{"compound": "alpha-quartz SiO2", "space_group": "P3221", "system": "Al on Si's site next to C on O's site, charge +3, atom: C with 1 O at 1.12 Å and 1 Si at 1.99 Å, part of the defect", "method": "r²SCAN", "C Bader charge q (ground state) [e]": 1.03}
{"compound": "adsorbate-free Cu (111) facet", "system": "C atom (bonded to 3 H and C; one of 3 alike) of intact adsorbed tBuCOOH, coverage 1.14 per nm²", "method": "r2SCAN on r2SCAN+rVV10 geometries", "remark": "the hole is probably overscreened in this small cell", "final-state Bader charge of C, including the core-hole charge [e]": -1.10, "change in adsorbate Bader electron population from the ground state to the core-hole state (overestimates electron transfer)": 0.35}
{"compound": "adsorbate-free W (110) facet", "system": "C atom (bonded to 2 H and 2 C; C-C 1.52 to 1.53 Å) of intact adsorbed HexSH, coverage 0.88 per nm²", "method": "r2SCAN on r2SCAN+rVV10 geometries", "remark": "at best metastable, as a reacted form is lower", "ground-state q_Bader(C) [e]": 0.04}
{"compound": "surface-hydroxylated m-HfO2(001) (7.6 OH_br/nm²)", "system": "C atom (in C3H9Si; bonded to 3 H and Si; one of 3 alike) of the adsorbed product of the step O-H* + SiMe3(NMe2) → O-SiMe3* + HNMe2, coverage 0.95 per nm²", "method": "r2SCAN on r2SCAN+rVV10 geometries", "remark": "the product may have lower forms", "ground-state q_Bader(C) [e]": -0.82, "final-state Bader charge of C, including the core-hole charge [e]": -1.40, "change in adsorbate Bader electron population from the ground state to the core-hole state (overestimates electron transfer)": 0.09, "highest minus lowest initial-state C 1s core-level shift (CLS) among like atoms [eV]": 0.07}
{"compound": "gaseous benzaldehyde", "system": "C atom (bonded to 3 C), isolated molecule", "method": "r2SCAN on r2SCAN+rVV10 geometries", "ground-state q_Bader(C) [e]": 0.02, "final-state Bader charge of C, including the core-hole charge [e]": -1.24}
{"compound": "adsorbate-free Rh (111) facet", "system": "C atom (bonded to H and 2 C, and to 3 Rh of the surface) of intact adsorbed MgCp2, coverage 1.01 per nm²", "method": "r2SCAN on r2SCAN+rVV10 geometries", "remark": "partly dissociated, with a bond stretched by over 18%; at best metastable, as a reacted form is lower", "ground-state q_Bader(C) [e]": -0.19, "final-state Bader charge of C, including the core-hole charge [e]": -1.17, "change in adsorbate Bader electron population from the ground state to the core-hole state (overestimates electron transfer)": 0.83}
{"compound": "adsorbate-free Co (0001) facet", "system": "C atom (in C3H7ClSi; bonded to 2 H and 2 C) of reacted Si(nPr)Cl3 (split into C3H7ClSi (on Co) and 2 × Cl (on Co)), coverage 1.19 per nm²", "method": "r2SCAN on r2SCAN+rVV10 geometries", "remark": "other products may be lower; the hole is probably overscreened in this small cell; a charge-transfer final state, so the main line may lie higher", "final-state Bader charge of C, including the core-hole charge [e]": -1.05, "change in adsorbate Bader electron population from the ground state to the core-hole state (overestimates electron transfer)": 0.75}
{"compound": "gaseous (diethylamino)trimethylsilane (SiMe3(NEt2))", "system": "C atom (bonded to 3 H and C; one of 2 alike), isolated molecule", "method": "r2SCAN on r2SCAN+rVV10 geometries", "ground-state q_Bader(C) [e]": 0.03, "final-state Bader charge of C, including the core-hole charge [e]": -1.06}
{"compound": "4H-SiC", "space_group": "P6_3mc", "system": "P replacing C complexed with a C vacancy defect, 4H polytype, charge +1, on the C site with 4 Si at 1.89 Å and the C site with 4 Si at 1.88 to 1.90 Å, atom: C with 4 Si at 1.89 to 1.96 Å, 3.0 Å from the defect", "method": "r²SCAN", "C Bader charge q (ground state) [e]": -2.64, "shift in the QTAIM atomic charge of C from its value in the defect-free crystal [e]": 0.09}
{"compound": "bare RuAl(110)", "system": "C atom (bonded to 2 H and 2 C; one of 2 alike) of intact adsorbed BuSH, coverage 1.00 per nm²", "method": "r2SCAN on r2SCAN+rVV10 geometries", "remark": "at best metastable, as a reacted form is lower", "ground-state q_Bader(C) [e]": 0.07}
{"compound": "bare Ru(0001)", "system": "C atom (in C2H6NSi; bonded to 3 H and N; one of 2 alike) of reacted SiH3(NMe2) (split into C2H6NSi (on Ru) and 3 × H (on Ru)), coverage 0.99 per nm²", "method": "r2SCAN on r2SCAN+rVV10 geometries", "remark": "other products may be lower; the hole is probably overscreened in this small cell; a charge-transfer final state, so the main line may lie higher", "final-state Bader charge of C, including the core-hole charge [e]": -0.73, "change in adsorbate Bader electron population from the ground state to the core-hole state (overestimates electron transfer)": 0.56}
{"compound": "clean α-Al2O3(0001) surface", "system": "C atom (in C5H5; bonded to H and 2 C, and to Al of the surface) of reacted ZrCp(NMe2)3 (split into C6H18N3Zr (on Al and O) and C5H5 (on Al)), coverage 0.73 per nm²", "method": "r2SCAN on r2SCAN+rVV10 geometries", "remark": "other products may be lower", "ground-state q_Bader(C) [e]": -0.48, "final-state Bader charge of C, including the core-hole charge [e]": -1.41, "change in adsorbate Bader electron population from the ground state to the core-hole state (overestimates electron transfer)": 0.15}